Computed values

crystal; symmetry; method; result
Tl5ScO4; C2/c, No. 15; r2SCAN+rVV10; energy above competing phases 58 meV/atom
Sr2CrRuO6; P4/mmm, No. 123; r2SCAN; "energy above competing phases 26 meV/atom; cohesive energy 5.44 eV/atom"
Bi2O2IBr; P4/nmm, No. 129; HSE06+D3; energy above competing phases 1 meV/atom
Tl2CuScBr6; Fm-3m, No. 225; r2SCAN+rVV10; energy above competing phases 56 meV/atom
CeIrSi; Pnma, No. 62; r2SCAN; energy above competing phases 23 meV/atom
Be5Ge3Si2N10; P1, No. 1; PBE; energy above competing phases 24 meV/atom
Ba3Sb2; P-3m1, No. 164; PBE; energy above competing phases 21 meV/atom
CsAlTi2O6; P-1, No. 2; r2SCAN+rVV10; energy above competing phases 13 meV/atom
Sr2FeP2; Ibam, No. 72; r2SCAN; energy above competing phases 35 meV/atom
La2PoI2; R-3m; r2SCAN+rVV10; energy above competing phases 24 meV/atom
Cs2AgAlC6; Amm2; r2SCAN; energy above competing phases 362 meV/atom
Li7Mn2Fe7O16; P1; r2SCAN; energy above competing phases 14 meV/atom